DFT results

ωB97M-V//r²SCAN+rVV10 gives the reaction Hf* + 4 F* + 3 Hacnac(g) → Hf vacancy + HfF(acnac)3(g) + 3 HF(g) (acnac = 4-iminopent-2-en-2-olate) at a top Hf atom (originally bonded to 6 F; already out on the surface, 6.3 Å from its lattice site) on fluorinated (-111) surface of monoclinic HfO2 with 18.3 F atoms per nm² (with surface reconstruction, 1.31 nm² surface cell) (remark: r2SCAN+rVV10 missed its lab check on which materials etch; the surface has many rebuilt forms, and lower ones may exist; the surface is metastable, as it has a lower form) an overall reaction energy per atom removed of 2.64 eV.
rev-vdW-DF2//r²SCAN+rVV10 predicts that the etch reaction PdCl2(s) + 2 PMe3(g) → PdCl2(PMe3)2(g) of periodic bulk crystal of PdCl2 (Pnnm) (remark: only r2SCAN+rVV10 has a lab check's verdict) has an overall reaction energy per atom removed of -2.14 eV.
ωB97M-V//r²SCAN+rVV10 gives the etch reaction BaF2(s) + C2H6(g) → BaF(C2H5)(g) + HF(g) of periodic bulk crystal of BaF2 (Fm-3m) (remark: only r2SCAN+rVV10 has a lab check's verdict) an overall reaction energy per atom removed of 7.07 eV.
ωB97M-V//r²SCAN+rVV10 predicts that the etch reaction CuI(s) + CH4(g) → Cu(CH3)(g) + HI(g) of periodic bulk crystal of CuI (F-43m) (remark: only r2SCAN+rVV10 has a lab check's verdict) has an overall reaction energy per atom removed of 4.46 eV.
HSE06-D3(BJ)//r²SCAN+rVV10 predicts that the etch reaction LaF3(s) + 2 CH3SH(g) → LaF(SCH3)2(g) + 2 HF(g) of periodic bulk crystal of LaF3 (P-3c1) (remark: only r2SCAN+rVV10 has a lab check's verdict) has an overall reaction energy per atom removed of 6.08 eV.
rev-vdW-DF2//r²SCAN+rVV10 gives the reaction Ni* + 3 CO(g) → Ni(CO)3(g) at the added Ni atom (originally bonded to 3 Ni) on Ni(111) surface with an adatom (1.30 nm² slab cell) (remark: not checked against measurements) an overall reaction energy per atom removed of -2.66 eV.
HSE06-D3(BJ)//r²SCAN+rVV10 gives the etch reaction ScF3(s) + CF3COOH(g) → ScF2(CF3COO)(g) + HF(g) of bulk ScF3 (Pm-3m) (remark: only r2SCAN+rVV10 has a lab check's verdict) an overall reaction energy per atom removed of 3.34 eV.
HSE06-D3(BJ)//r²SCAN+rVV10 predicts that the reaction Sn* + 4 F* + 2 NH3(g) → Sn vacancy + SnF2(NH2)2(g) + 2 HF(g) at a top Sn atom (originally bonded to 6 F) on SnF4 (001) surface (1.65 nm² slab cell) (remark: r2SCAN+rVV10 missed its lab check on which materials etch) has an overall reaction energy per atom removed of 4.65 eV.